1. H–Si(NH)–O–Si(NH)–OCH3 dimers: PBE strain and crowding energy 1.83 eV per dimer, ionisation energy 3.72 eV
2. Mg3Rh8Tl4Sn3 [P4/mmm, #123]: r2SCAN formation energy -0.42 eV per atom
3. Cd in GaN: VASP (PBE+U) barrier to hole capture 0.181 eV
4. TbPtP [P-6m2, #187]: PBEsol volume 18.6 Å³ per atom
5. tetragonal Mo5Si3 [I4/mcm], (110) surface: PBE surface energy 2.38 J/m²
6. Al2Hf5N8 [P-3m1]: r2SCAN formation energy -1.71 eV per atom
7. Li2CdCl4 [Imma, #74]: HSE06 computed least direct gap 5.17 eV
8. PdPtCu [C2/m, #12], (001) surface plane: r2SCAN surface energy 1.61 J/m²
9. Pa3Al [I4/mmm, #139]: r2SCAN+rVV10 computed band gap 0.00 eV
10. CaLu2Cu3Si3 [P-6m2, #187]: r2SCAN formation energy -0.61 eV per atom
11. InP: InP with 1 Be, 1 Mg and 2 H added, and 2 In removed, structure 6923d9: our DFT code (PBEsol) energy from the start 0.22 eV
12. NaCuO2 [C2/m, #12]: PBEsol net magnetic moment 0.00 μB per atom